Simulation summary

At the HSE06 level, CaCd$_{2}$Sb$_{2}$ (P$\bar{3}$m1, no. 164) shows a calculated min. direct gap of 0.79 eV, a ρ$_{calc}$ of 5.81 g/cc and an E$_{hull}$ (compound itself excluded from the hull) of -70 meV atom⁻¹.
According to r²SCAN, K$_{4}$O$_{14}$V$_{5}$ (C2, no. 5) (remark: the magnetic order is undecided) has a net spin moment of 0.0 μ_B/atom.
At the r2SCAN+rVV10 level, WMoOBr3Cl4 (P1) shows a ΔE$_{f}$ of -1.1 eV atom⁻¹.
According to r²SCAN, BaSb$_{2}$Zn (P4/nmm, no. 129) has an atomic volume of 30 Å^3/atom.
At the r²SCAN level, B$_{3}$CMg (P4/mbm, no. 127) (spin-paired calculation) shows an atomic volume of 9 Å^3/atom.
According to r²SCAN, MnRh$_{2}$Ti (P4/mmm, no. 123) has a ρ$_{calc}$ of 8.86 g/cc, an E$_{hull}$ (compound itself excluded from the hull) of 7 meV atom⁻¹, an atomisation energy per atom of 5.45 eV atom⁻¹ and a density of states at the Fermi level of 0.21 per eV per atom.
At the r²SCAN level, InLiSe$_{2}$ (P$\bar{3}$m1, no. 164) shows a ρ$_{calc}$ of 5.34 g/cc, an E$_{hull}$ (compound itself excluded from the hull) of 71 meV atom⁻¹ and an atomisation energy per atom of 3.24 eV atom⁻¹. Measurements on InLiSe2 (orthorhombic, Pna21) find a density of 4.47 g/cm³.
At the r2SCANh level, BaNaNbS$_{4}$ (I$\bar{4}$, no. 82) shows a net spin moment of 0.0 μ_B/atom.